Simulation summary

[HSEsol+SOC] (0 0 1)-oriented KGeTe3 surface (No. 2), 19.6 Å thin film: calculated direct band gap = 0.397 eV
[HSE06] InSbS4 (No. 10), two-dimensional crystal, 1L nanosheet: calculated direct band gap = 1.706 eV
[r2SCAN] Ta2MnSe4 (No. 2), neutral Se vacancy (V(Se)) (4-fold site), 28-atom simulation cell: near-Fermi-level density of states (DOS, window half-width ≈ 0.4 eV) = 0.308 states/eV per atom, spin polarization ratio near the Fermi energy = -7.54 %, net magnetic moment of the simulation cell (spin only) = 0.192 μ_B, maximum local spin moment = 4.186 μ_B
[PET-OMat-S (machine-learned potential)] Sc3AuIn2 (P4/mmm), Ga substituting for In, 1 in 8: ΔE_sub = -0.18 eV
[PBEsol] (1 0 0)-oriented CrPtNi3 surface (No. 12), 12.7 Å thin film: work function φ = 4.60 eV
[r2SCAN] Tl2PdBr4 (No. 123), neutral antisite Br on the Pd sublattice (Br(Pd)), vs. pure elements, 28 atoms/cell: defect formation enthalpy ΔHf = 1.89 eV
[r2SCAN] In3Ga2As3PSb (No. 8): mean atomic volume = 26.9 Å3/atom
[SevenNet-0 (machine-learned potential)] Rh2Al5 (No. 194), Sn atom occupying an Al lattice site (Sn(Al)) (next to 8 Al and 4 Rh), on 1 of 20 sublattice sites: ΔE_sub = 0.89 eV
[PBEsol] Ba3NbSn2O9 (No. 164): mean atomic volume = 14.5 Å3/atom
[v2-sregTM] BSe (No. 42) (remark: doubtful): me* = 0.38 m_e
[r²SCAN+D3(BJ)] (0 1 0)-oriented Ba6O5F surface (No. 12), 11.6 Å thin film: surface energy σ = 1.02 J m-2
[rev-vdW-DF2] TaW3SSe7 (No. 8), neutral Se vacancy (V(Se)) (site 3 of 7), 24-atom simulation cell: near-Fermi-level density of states (DOS, window half-width ≈ 0.4 eV) = 0.152 states/eV per atom